{"formula": "PSe₂Zr₂", "sg": "R3̄m", "xc": "r2SCAN+rVV10", "density ρ [g/cm^3]": 5.50, "energy relative to the most stable decomposition products [meV per atom]": 5, "cohesion energy [eV atom⁻¹]": 5.75, "density of states at the Fermi level [per eV per atom]": 0.30}
{"formula": "Ca₂CdSe₃", "sg": "Cc", "xc": "r2SCAN+rVV10", "density ρ [g/cm^3]": 3.65, "energy relative to the most stable decomposition products [meV per atom]": 252, "cohesion energy [eV atom⁻¹]": 3.86}
{"formula": "langbeinite-type Be₃F₁₂K₂Mg₂", "xc": "DFT-r2SCAN", "density ρ [g/cm^3]": 2.65, "energy relative to the most stable decomposition products [meV per atom]": 1, "cohesion energy [eV atom⁻¹]": 4.98}
{"formula": "CdDyGa", "sg": "P6̄2m", "xc": "DFT-r2SCAN", "density ρ [g/cm^3]": 8.75, "energy relative to the most stable decomposition products [meV per atom]": -36, "density of states at the Fermi level [per eV per atom]": 0.12}
{"formula": "double perovskite Bi₂MnNiO₆", "sg": "P2₁/c", "xc": "DFT-r2SCAN", "density ρ [g/cm^3]": 9.06, "energy relative to the most stable decomposition products [meV per atom]": 27, "cohesion energy [eV atom⁻¹]": 4.44}
{"formula": "purple plague (Al₂Au)", "sg": "Fm3̄m", "xc": "revTPSS", "density ρ [g/cm^3]": 7.70, "density of states at the Fermi level [per eV per atom]": 0.30, "measured": "density 7.71 g/cm³ (fcc, X-ray density from lattice constant)"}
{"formula": "Ca₃MoO₆", "sg": "R3̄", "xc": "DFT-r2SCAN", "density ρ [g/cm^3]": 3.76, "energy relative to the most stable decomposition products [meV per atom]": -1, "cohesion energy [eV atom⁻¹]": 5.83}
{"formula": "HgInLu", "sg": "P6₃mc", "xc": "DFT-PBEsol", "density ρ [g/cm^3]": 11.71, "energy relative to the most stable decomposition products [meV per atom]": -16, "density of states at the Fermi level [per eV per atom]": 0.17}
{"formula": "Ag₂AsKO₄", "sg": "I4̄2m", "xc": "DFT-r2SCAN", "density ρ [g/cm^3]": 5.34, "energy relative to the most stable decomposition products [meV per atom]": -12, "cohesion energy [eV atom⁻¹]": 3.73}
{"formula": "Fe₅Ir₃", "sg": "Cmmm", "xc": "r2SCAN+rVV10", "density ρ [g/cm^3]": 13.59, "energy relative to the most stable decomposition products [meV per atom]": 13, "cohesion energy [eV atom⁻¹]": 6.06, "density of states at the Fermi level [per eV per atom]": 0.30}
{"formula": "As₂CoO₆", "sg": "P3̄1m", "xc": "DFT-r2SCAN", "density ρ [g/cm^3]": 5.70, "energy relative to the most stable decomposition products [meV per atom]": -38, "cohesion energy [eV atom⁻¹]": 4.37}
{"formula": "CuPtSr₂", "sg": "R3m", "xc": "optB86b-vdW", "density ρ [g/cm^3]": 5.78, "energy relative to the most stable decomposition products [meV per atom]": 60, "density of states at the Fermi level [per eV per atom]": 0.72}
{"formula": "KRuF6", "sg": "R-3m", "xc": "DFT-r2SCAN", "density ρ [g/cm^3]": 3.54, "energy relative to the most stable decomposition products [meV per atom]": -153, "cohesion energy [eV atom⁻¹]": 3.93}
{"formula": "Ga₃Sr₂", "sg": "Cmcm", "xc": "DFT-r2SCAN", "density ρ [g/cm^3]": 4.59, "energy relative to the most stable decomposition products [meV per atom]": 9, "cohesion energy [eV atom⁻¹]": 2.98, "density of states at the Fermi level [per eV per atom]": 0.50}
{"formula": "HgMgSe₂", "sg": "I4̄2d", "xc": "r2SCAN+rVV10", "density ρ [g/cm^3]": 5.79, "energy relative to the most stable decomposition products [meV per atom]": 36, "cohesion energy [eV atom⁻¹]": 2.82}
{"formula": "antiperovskite Ba₃OSn", "sg": "Pm3̄m", "xc": "DFT-r2SCAN", "density ρ [g/cm^3]": 5.55, "energy relative to the most stable decomposition products [meV per atom]": -58, "cohesion energy [eV atom⁻¹]": 4.07, "density of states at the Fermi level [per eV per atom]": 0.02}
{"formula": "Ge₂Pt₇Y", "sg": "I4/mmm", "xc": "DFT-r2SCAN", "density ρ [g/cm^3]": 15.78, "energy relative to the most stable decomposition products [meV per atom]": 10, "cohesion energy [eV atom⁻¹]": 5.87, "density of states at the Fermi level [per eV per atom]": 0.28}
{"formula": "AsMg₂N₃", "sg": "Cmc2₁", "xc": "r2SCAN+rVV10", "density ρ [g/cm^3]": 3.85, "energy relative to the most stable decomposition products [meV per atom]": -160, "cohesion energy [eV atom⁻¹]": 4.22}
{"formula": "F₄Se", "sg": "P2₁2₁2₁", "xc": "r2SCAN+D4", "density ρ [g/cm^3]": 3.40, "energy relative to the most stable decomposition products [meV per atom]": -145}
{"formula": "O₄Ra₃Zn", "sg": "R3̄c", "xc": "DFT-r2SCAN", "density ρ [g/cm^3]": 8.24, "energy relative to the most stable decomposition products [meV per atom]": 15, "cohesion energy [eV atom⁻¹]": 4.50}
{"formula": "Ga₇GeNa₂", "sg": "P4̄m2", "xc": "DFT-r2SCAN", "density ρ [g/cm^3]": 5.04, "energy relative to the most stable decomposition products [meV per atom]": 30, "cohesion energy [eV atom⁻¹]": 2.74, "density of states at the Fermi level [per eV per atom]": 0.21}
{"formula": "As₂AuPd₇", "sg": "I4/mmm", "xc": "DFT-r2SCAN", "density ρ [g/cm^3]": 11.17, "energy relative to the most stable decomposition products [meV per atom]": 30, "cohesion energy [eV atom⁻¹]": 4.07, "density of states at the Fermi level [per eV per atom]": 0.51}
{"formula": "Ag₄Ba₄Si₂Te₉", "sg": "Pbam", "xc": "r2SCAN+rVV10", "density ρ [g/cm^3]": 6.01, "energy relative to the most stable decomposition products [meV per atom]": -24, "cohesion energy [eV atom⁻¹]": 3.83}
{"formula": "CaC2", "sg": "I4/mmm", "xc": "DFT-r2SCAN", "density ρ [g/cm^3]": 2.23, "energy relative to the most stable decomposition products [meV per atom]": 94, "cohesion energy [eV atom⁻¹]": 5.91, "measured": "density 2.22 g/cm³ (C11 tetragonal)"}
{"formula": "CaTa2N4", "sg": "Ama2", "xc": "DFT-r2SCAN", "density ρ [g/cm^3]": 9.05, "energy relative to the most stable decomposition products [meV per atom]": -35, "cohesion energy [eV atom⁻¹]": 6.70}
{"formula": "CaCd₂Te₃", "sg": "Cc", "xc": "r2SCAN+rVV10", "density ρ [g/cm^3]": 4.78, "energy relative to the most stable decomposition products [meV per atom]": 135, "cohesion energy [eV atom⁻¹]": 2.92}
{"formula": "MgO₁₂Zr₆", "sg": "R3̄", "xc": "r2SCAN+rVV10", "density ρ [g/cm^3]": 5.72, "energy relative to the most stable decomposition products [meV per atom]": 67, "cohesion energy [eV atom⁻¹]": 7.35, "density of states at the Fermi level [per eV per atom]": 0.20}
{"formula": "CuIr₂Sr₂", "sg": "Immm", "xc": "DFT-r2SCAN", "density ρ [g/cm^3]": 9.28, "energy relative to the most stable decomposition products [meV per atom]": 15, "cohesion energy [eV atom⁻¹]": 4.62, "density of states at the Fermi level [per eV per atom]": 0.29}
{"formula": "BiO₄Zr", "sg": "P1̄", "xc": "DFT-r2SCAN", "density ρ [g/cm^3]": 7.60, "energy relative to the most stable decomposition products [meV per atom]": 44, "cohesion energy [eV atom⁻¹]": 5.60}
{"formula": "BaLu2O4", "sg": "Cmcm", "xc": "DFT-r2SCAN", "density ρ [g/cm^3]": 8.72, "energy relative to the most stable decomposition products [meV per atom]": 45, "cohesion energy [eV atom⁻¹]": 6.68}
{"formula": "CuGa₃Ti₅", "sg": "P6₃/mcm", "xc": "DFT-r2SCAN", "density ρ [g/cm^3]": 6.07, "energy relative to the most stable decomposition products [meV per atom]": 43, "cohesion energy [eV atom⁻¹]": 4.39, "density of states at the Fermi level [per eV per atom]": 0.72}
{"formula": "CaNiIn4", "sg": "Cmcm", "xc": "r2SCAN+rVV10", "density ρ [g/cm^3]": 7.02, "energy relative to the most stable decomposition products [meV per atom]": 13, "cohesion energy [eV atom⁻¹]": 3.34, "density of states at the Fermi level [per eV per atom]": 0.33}